{"formula": "Lu2MgRu", "sg": "#123", "xc": "r²SCAN", "density [g/cm³]": 8.78, "energy above competing phases [meV/atom]": -16, "cohesive energy [eV/atom]": 4.54, "states at Fermi level [per eV per atom]": 0.43}
{"formula": "Tl2PdCl4", "sg": "#123", "xc": "r²SCAN+rVV10", "density [g/cm³]": 5.26, "energy above competing phases [meV/atom]": 11, "cohesive energy [eV/atom]": 3.07}
{"formula": "Nb3AsTe3", "sg": "#176", "xc": "r²SCAN", "magnetic moment [μB/atom]": 0.00}
{"formula": "TiGeTe", "sg": "#129", "xc": "phonons alone in r²SCAN, at 300 K", "mean free path of electrons at 300 K in r2SCAN [nm]": 13.4}
{"formula": "Cd3Te2I2", "sg": "#115", "xc": "HSE06", "theoretical band gap [eV]": 2.16}
{"formula": "TaGa3", "sg": "#139", "xc": "r²SCAN", "magnetic moment [μB/atom]": 0.00}
{"formula": "KYNi3As3O", "sg": "#129", "xc": "r²SCAN, from the Fermi surface", "mean plasma frequency [eV]": 4.31}
{"formula": "SrTiCl6", "sg": "#148", "xc": "r²SCAN+rVV10 with independent particles and HSE06's gap, at 589 nm", "birefringence at 589 nm, if that lies below the direct gap": 0.004, "refractive index at 589 nm, if that lies below the direct gap": 2.07}
{"formula": "Na2MgSiS4", "sg": "#5", "xc": "r²SCAN", "magnetic moment [μB/atom]": 0.00}
{"formula": "CaCuSi", "sg": "#187", "xc": "r²SCAN", "width of the clear window above the lowest plasmon [eV]": 0.00, "width of the hyperbolic range of photon energy [eV]": 0.17, "chroma C*": 7, "lightness L*": 85, "redness a*": -6, "yellowness b*": 4}
{"formula": "ScTiN", "sg": "#74", "xc": "r²SCAN", "magnetic moment [μB/atom]": 0.00}
{"formula": "AgICl4", "sg": "#72", "xc": "r²SCAN+D4", "theoretical least direct gap [eV]": 1.36}
{"formula": "Zn2P2Se6", "sg": "R-3", "xc": "r²SCAN, averaged at 300 K", "mean hole mass [mₑ]": 0.75}
{"formula": "LuAlF6", "sg": "#12", "xc": "r²SCAN", "density [g/cm³]": 4.49, "energy above competing phases [meV/atom]": 29, "cohesive energy [eV/atom]": 5.75}
{"formula": "Pt3In4", "sg": "P4/mmm", "xc": "r²SCAN", "volume [Å³/atom]": 19.5}
{"formula": "ordered Ta0.5Nb1.5O5", "sg": "#1", "xc": "r²SCAN", "electronic permittivity": 5.53, "lowest optical vibration at Γ [cm⁻¹]": 99, "highest vibration at Γ, with the longitudinal shift [cm⁻¹]": 975}